First-principles data

Within DFT-r2SCAN, Rb2CeNpN4 [P2/m] is found to have a maximum local spin magnetic moment μ_spin within a sphere of 1.10 Bohr magnetons. Within r2SCAN+rVV10, Na2BaU2S7 [I4/mmm] is found to have a maximum local spin magnetic moment μ_spin within a sphere of 1.17 Bohr magnetons. Within DFT-r2SCAN, Gd3CoAl3Ge2 [P-62m] is found to have a maximum local spin magnetic moment μ_spin within a sphere of 7.08 Bohr magnetons. Within r2SCAN+U, Cs2Mn(SO4)F3 [P21/c] is found to have a maximum local spin magnetic moment μ_spin within a sphere of 3.27 Bohr magnetons, a mean spin splitting ⟨ΔEs⟩ of the filled bands (topmost 1 eV) of 0.002 eV, an avg. spin splitting (CBM to CBM + 1 eV) of 0.001 eV and an energy of the lowest competing magnetic order relative to the lowest altermagnetic order of 0.0 meV per magnetic atom.